LAK run on NaSSbSe (P2/m) (remark: doubtful: it includes the strain energy of another functional's geometry) finished: energy of mixing from NaSbSe2 and NaSbS2 in the R-3m structure = 12.88 meV/atom